We ran WC on the potassium yttrium lutetium telluride K₃YLu₂Te₆ (C2/m) (remark: doubtful: it includes the strain energy of another functional's geometry) and found that its energy of mixing ΔE_mix (reference states: KLuTe₂ and KYTe₂, both in space group R3̄m) is 0.441 meV per atom.